[r2SCAN] Ca3V2O8 (tricalcium divanadate) [C2/m], (3 1 -1) surface plane: surface energy per unit area = 0.74 J/m²
[PBEsol] HfTa2C2 [Immm]: shear elastic modulus = 145 GPa, Young's modulus (Y) = 360 GPa